harmonic transition-state theory on rev-vdW-DF2 run on scission of surface-bound CH₂C(C)CHC into surface-bound CH₂CCHC and a carbon adatom on Ru(0001) (remark: this method missed its lab check on barriers) finished: log10 of the forward rate constant in s⁻¹ (200 °C) = -1.7, log10 of the forward rate constant in s⁻¹ (300 °C) = 0.9, log10 of the forward rate constant in s⁻¹ (400 °C) = 2.8, log10 of the backward rate constant in s⁻¹ (300 °C, per site at unit coverages) = 1.5
harmonic transition-state theory on r²SCAN+rVV10//rev-vdW-DF2 run on reaction Mo(N(CH3)2)4* → Mo(N(CH3)2)3* + N(CH3)2* on Mo(110) precovered with 3.4 N(CH3)2 per nm², A = 1.75 nm² (remark: the same calculation in rev-vdW-DF2 missed its lab check on clean surfaces' barriers; may be too fast, as any rise to the separated fragments isn't counted) finished: log10 of the forward rate constant in s⁻¹ (200 °C) = 9.1, log10 of the forward rate constant in s⁻¹ (300 °C) = 9.8, log10 of the forward rate constant in s⁻¹ (400 °C) = 10.2, log10 of the reaction probability per collision from the gas (300 °C, if the layer doesn't block it) = -2.9